PtPd3Co4 (space group #8) was studied in PBEsol, where its mean distance from Pt to its 13 nearest neighbours equals 2.685 Å and its mean distance from Pd to its 13 nearest neighbours equals 2.685 Å.